According to PET-OMat-S (machine-learned potential), LaScGa₂ intermetallic [P4/mmm, #123] has an isotropic shear modulus μ (Hill approximation) of 22.33 GPa, a modulus of elasticity (Hill average) of 59.82 GPa, an elastic constant C11 of 67.52 GPa, an elastic constant C12 of 62.40 GPa, an elastic constant C13 of 51.50 GPa and an elastic constant C33 of 96.62 GPa.
According to r²SCAN, ZrTa₂Rh₉ intermetallic [P-3m1, #164] (+2% uniaxial strain parallel to [11-20]) has a mean transverse normal strain of -0.495 %.
According to BEEF-vdW, Al₆SbAsTe₄ [C2/m, #12] has an electronic DOS in a window of about ±0.4 eV centered on the Fermi energy of 0.287 states/eV per atom and a ΔE_mix vs. Immm Al₃SbTe₂ and Immm Al₃AsTe₂ of 1.902 meV atom⁻¹.
According to WC, SnMg₃SeTe₃ [Pmm2, #25] has a computed lowest direct bandgap of 1.344 eV.